First-principles data

We ran transition-state theory on CCSD(T)//PBE0-D3(BJ) on the gas-phase reaction SiH3(NEt2) → SiH2 + HNEt2 (remark: not checked against measurements) and found that its lg(k∞/s⁻¹) at T = 200 °C is -17.3, its lg(k∞/s⁻¹) at T = 300 °C is -11.9 and its lg(k∞/s⁻¹) at T = 400 °C is -8.1. We ran transition-state theory on ωB97M(2)//PBE0-D3(BJ) on the gas-phase reaction Si(iPr)(OMe)3 → SiH(OMe)3 + propene (remark: not checked against measurements) and found that its lg(k∞/s⁻¹) at T = 200 °C is -26.6, its lg(k∞/s⁻¹) at T = 300 °C is -19.7 and its lg(k∞/s⁻¹) at T = 400 °C is -14.9. When the gas-phase reaction ZnMe(NiPr2) → ZnHMe + iPrN=CMe2 is calculated with transition-state theory on CCSD(T)//PBE0-D3(BJ) (remark: not checked against measurements), the lg(k∞/s⁻¹) at T = 200 °C is -5.1, the lg(k∞/s⁻¹) at T = 300 °C is -1.9 and the lg(k∞/s⁻¹) at T = 400 °C is 0.4. We ran transition-state theory on PBE0-D3(BJ) on the gas-phase reaction Pb(NEtMe)4 → Pb(NHMe)(NEtMe)3 + C2H4 (remark: not checked against measurements) and found that its lg(k∞/s⁻¹) at T = 200 °C is -12.2, its lg(k∞/s⁻¹) at T = 300 °C is -7.7 and its lg(k∞/s⁻¹) at T = 400 °C is -4.5.